{"formula": "Au₂Ho₂In", "sg": "#127", "xc": "DFT-r2SCAN", "spectral extent of optical hyperbolicity [eV]": 0.00}
{"formula": "IrLi₃O₆Sr₂", "sg": "#2", "xc": "r2SCAN shifted to the HSE06 gap", "direct contribution to the absorption coefficient at 589 nm [per μm]": 9.3}
{"formula": "Au2InAl", "sg": "R-3m", "xc": "DFT-r2SCAN", "electric field gradient (EFG) V_zz at gold nuclei [×10²¹ V/m²]": -15.8, "gold electric field gradient (EFG) asymmetry parameter": 0.00, "absolute value of eQV_zz/h at the gold nucleus [MHz]": 209, "highest Au NQR frequency [MHz]": 105}
{"formula": "S₄V₅", "sg": "#87", "xc": "DFT-r2SCAN", "θ_CW [K]": -2100}
{"formula": "Fe₂O₈PaW", "sg": "#119", "xc": "DFT-HSE06", "calculated E_g^dir [eV]": 1.37, "calculated electronic band gap E_g with SOC included [eV]": 1.28}
{"formula": "HfSiO₄ glass", "case": "Auᵢ defect, site-averaged", "xc": "DFT-HSE06", "remark": "this method missed its lab check; a learned potential made the glass", "vertical transition level (+2 → +1) relative to the valence band maximum [eV]": 2.63, "unrelaxed charge transition level, energy below E_CBM, +2 → +1 in the +2 geometry [eV]": 3.32, "vertical transition level (+1 → 0) relative to the valence band maximum [eV]": 5.67, "unrelaxed charge transition level, energy below E_CBM, +1 → 0 in the +1 geometry [eV]": 0.30}
{"formula": "IrPdIn2", "sg": "P4/mmm", "case": "193Ir Mössbauer spectrum", "xc": "DFT-r2SCAN", "Ir Mössbauer ΔE_Q [mm/s]": 1.04, "electric field gradient (EFG) V_zz at iridium nuclei [×10²¹ V/m²]": 6.77, "iridium electric field gradient (EFG) asymmetry parameter": 0.00}
{"formula": "AgInSeS", "sg": "Cc", "xc": "GW (G0W0 from r2SCAN)", "calculated E_g^dir [eV]": 1.42, "calculated electronic band gap E_g with SOC included [eV]": 1.41, "calculated smallest direct gap including spin–orbit coupling (SOC) [eV]": 1.41}
{"formula": "1T-PtS₂", "sg": "#164", "xc": "HSE06 + SOC", "Seebeck coefficient S_c of the undoped material at 600 K [μV K⁻¹]": -175}
{"formula": "ordered MgTe₀.₈S₀.₂", "sg": "#119", "xc": "r2SCAN+rVV10", "one-dimensional r.m.s. amplitude of vibration of magnesium atoms at 298 K [Å]": 0.141, "one-dimensional r.m.s. amplitude of vibration of tellurium atoms at 298 K [Å]": 0.132, "one-dimensional r.m.s. amplitude of vibration of sulfur atoms at 298 K [Å]": 0.122}
{"formula": "Ir₂MoZn₂", "sg": "#65", "xc": "DFT-r2SCAN", "absolute value of eQV_zz/h at the iridium nucleus [MHz]": 279, "highest Ir NQR frequency [MHz]": 141}
{"formula": "RbO(001)/PdSe₂(001) heterojunction", "xc": "r2SCAN+rVV10 with HSE06 band edges", "conduction band discontinuity ΔE_c (positive if higher in RbO) [eV]": 2.42}
{"formula": "ZnSnP₂(101)/CuAlSe₂(101) heterojunction, coincidence cell 2", "xc": "r2SCAN+rVV10 with dielectric-dependent hybrid r2SCAN band edges", "remark": "this method missed its lab check", "conduction band discontinuity ΔE_c (positive if higher in ZnSnP₂) [eV]": -0.27}
{"formula": "KPa₃S₈Tl₂", "sg": "#160", "xc": "DFT-HSE06", "calculated energy band gap [eV]": 0.30}
{"formula": "CrF₂FeO₂", "sg": "#25", "xc": "r2SCAN + SOC", "Fe orbital moment for magnetization along the a axis [μ_B]": 0.017, "m_L(Fe) with the spin axis along [0 0.82 1] [μ_B]": 0.015, "m_L(Cr) with the spin axis along [0 0.82 1] [μ_B]": -0.025}
{"formula": "O₅SbV", "sg": "#15", "case": "for T = 600 K", "xc": "DFT-r2SCAN", "frequency at which the normalised accumulated lattice thermal conductivity for 100 nm crystallites reaches 50% [cm-1]": 89, "frequency at which the normalised accumulated lattice thermal conductivity for 100 nm crystallites reaches 90% [cm-1]": 305}
{"formula": "FeIrRh", "sg": "#156", "case": "Mössbauer hyperfine parameters of 193Ir", "xc": "DFT-r2SCAN", "Ir Mössbauer ΔE_Q [mm/s]": 0.47, "electric field gradient (EFG) V_zz at iridium nuclei [×10²¹ V/m²]": 3.02, "iridium electric field gradient (EFG) asymmetry parameter": 0.00}
{"formula": "Mg5Ag4Au", "sg": "P4/mmm", "xc": "DFT-r2SCAN", "electric field gradient (EFG) V_zz at gold nuclei [×10²¹ V/m²]": -3.03, "gold electric field gradient (EFG) asymmetry parameter": 0.00, "absolute value of eQV_zz/h at the gold nucleus [MHz]": 40.1, "highest Au NQR frequency [MHz]": 20.0}
{"formula": "chalcopyrite CuGaS₂", "case": "r2SCAN-optimized structure", "experiment": "band gap = 2.38 eV (chalcopyrite, 298 K)", "xc": "G0W0 from r2SCAN, plus r2SCAN's shift by spin-orbit coupling", "calculated energy band gap [eV]": 2.15}
{"formula": "Al₅As₃S₃", "sg": "#25", "xc": "DFT-r2SCAN", "one-dimensional r.m.s. amplitude of vibration of aluminum atoms at 0 K [Å]": 0.052, "one-dimensional r.m.s. amplitude of vibration of arsenic atoms at 0 K [Å]": 0.041, "one-dimensional r.m.s. amplitude of vibration of sulfur atoms at 0 K [Å]": 0.055}
{"formula": "Ca₂O₄Sn", "sg": "#64", "case": "hole transport", "xc": "HSE06 + SOC", "S (900 K, doping 1e+18 cm⁻³) [μV K⁻¹]": 887, "S (900 K, doping 1e+19 cm⁻³) [μV K⁻¹]": 689, "S (900 K, doping 1e+20 cm⁻³) [μV K⁻¹]": 491, "S (900 K, doping 1e+21 cm⁻³) [μV K⁻¹]": 295}
{"formula": "AlO₆TeY", "sg": "#163", "case": "V(Te) defect", "xc": "r2SCAN with HSE06 band edges", "triple donor level (3+/2+) above E_v [eV]": 1.37, "triple donor level (3+/2+) below E_c [eV]": 4.26, "double donor level (2+/1+) above E_v [eV]": 2.13, "double donor level (2+/1+) below E_c [eV]": 3.50}
{"formula": "Ca₃Ge", "sg": "#63", "xc": "DFT-r2SCAN", "plasma energy [eV]": 1.38, "rms band velocity at the Fermi level [×10⁵ m/s]": 3.41, "figure of merit ρ_0λ [×10⁻¹⁶ Ω m²]": 96.3, "ħω_p,min [eV]": 0.79, "highest plasma frequency ω_p in any direction [eV]": 1.96, "ρλ product along the best axis [×10⁻¹⁶ Ω m²]": 51.9}
{"formula": "Sm5Ir2", "sg": "C2/c", "xc": "DFT-r2SCAN", "electric field gradient (EFG) V_zz at iridium nuclei [×10²¹ V/m²]": 22.0, "iridium electric field gradient (EFG) asymmetry parameter": 0.61, "absolute value of eQV_zz/h at the iridium nucleus [MHz]": 435, "highest Ir NQR frequency [MHz]": 231}